compound & system & theory & remark & fundamental frequency in the Morse oscillator model [1/cm] \\
\hline
a-SiO$_2$ surface at a coverage of 4.1 OH/nm² & band of the O-H stretch of hydrogen-bonded OH bonded to Si (the higher in wavenumber of 2 such; one mode per cell) at the reacting site before the step O-H* + Si(nPr)(OMe)3 → O-Si(OMe)3* + C3H8, cell area 1.5 nm² & r²SCAN+rVV10 & such values missed their lab check in r2SCAN+rVV10; one small patch, and a learned potential made the glass; rough for a hydrogen-bonded group & 3388 \\